Simulation summary

## Bi2Sb2S3Te3 (space group Cm), neutral Sb vacancy (site 2 of 2), 30-atom cell, from the pure elements
r2SCAN meta-GGA results
remark: doubtful: it includes the strain energy of another functional's geometry
formation energy: 2.00 eV

## CaF2-type NiSi₂, Mn_Ni, 1 out of 8
DFT-LDA results
substitution energy: -0.20 eV

## (0 1 0) ordered PtGe₀.₅Si₀.₅ surface (space group No. 11), 7.4 Å slab
DFT (PBE) results
density of states within about 0.2 eV of the Fermi level: 0.417 states/eV per atom

## ordered Hf₀.₅Zr₀.₅STe (space group No. 156), I_Te (next to 3 Hf), doped with 25% iodine
PBE+D3(BJ) results
density of states within about 0.4 eV of the Fermi level: 0.377 states/eV per atom

## wolframite InTaO4 (space group P2/c), (010) surface, 5.8 Å film
r2SCAN meta-GGA results
computed smallest direct gap: 3.594 eV

## (0 1 0) ordered Hf₀.₅Ti₀.₅O₂ surface (space group No. 18), 10.1 Å slab
HSE06 hybrid DFT results
ionization energy: 7.80 eV

## HfZr₂N₃ (space group No. 71)
r2SCAN meta-GGA results
lattice constant a: 3.224 Å
lattice constant b: 4.558 Å
lattice constant c: 9.699 Å
density: 9.390 g/cm³
mean distance to the nearest neighbour: 2.258 Å
shortest distance between two atoms: 2.236 Å

## Fe2CoAg (space group Pmmm), (110) surface, 6.4 Å film
DFT (PBE) results
density of states within about 0.2 eV of the Fermi level: 1.123 states/eV per atom
spin polarisation near the Fermi level: -63.58 %
largest spin moment on one atom: 2.786 μB